trigonal Co$_{2}$Rh$_{3}$ (P$\bar{3}$m1, no. 164) was studied in DFT (r2SCAN), where its volume equals 12.9 Å³ per atom.
Cu2SnO5 (P63/mmc) was studied in r2SCAN+rVV10, where its net moment equals 0.00 μB per atom.
The (11$\bar{2}$0) facet of trigonal ZrNb$_{3}$Fe$_{6}$Ga$_{2}$ (P3m1, no. 156) was studied in DFT (r2SCAN), where its work function equals 4.17 eV.
rhombohedral Ni$_{2}$MnGeO$_{6}$ (R3, no. 146) was studied in r2SCAN+U, where its density equals 6.01 g/cm³ and its energy above competing phases equals 79 meV/atom.